Calculated properties

PBEsol run on NdRh2Si2 (I4/mmm) finished: ΔH_f = -1.14 eV per atom
r²SCAN run on Al₅Ga₃Te₃Se₃S₂ (Pm) (remark: doubtful: it includes the strain energy of another functional's geometry) finished: ΔH_f = -0.68 eV per atom
r²SCAN run on SnGeSb₂Te₅ (Cm) (remark: doubtful: it includes the strain energy of another functional's geometry) finished: ΔH_f = -0.08 eV per atom
SevenNet-l3i5+D3(BJ) (machine-learned potential) run on orthorhombic MgSiN₂ (Pna2₁) finished: ΔH_f = -1.34 eV per atom